Simulation summary

Q: What does DFT-PBEsol give for IrCo3 in #65 (+1.5% biaxial strain in the (001) plane)?
A: The volume is 11.7 Å³/atom.

Q: What does MACE-MPA-0 (machine-learned potential) give for Fe3Co2Ni in #65 (-0.5% uniaxial strain along [010]) (remark: doubtful: it relaxed to a cell whose proportions differ from the given one's by over 8%)?
A: The volume is 11.7 Å³/atom.

Task: estimate the PBE+D3(BJ) result for WVS2Se2 in #187.
Answer: volume 18.3 Å³/atom

Task: estimate the DFT-PBEsol result for ordered Ni2Ge0.25Si0.75 in #44 (at 2 GPa).
Answer: volume 10.7 Å³/atom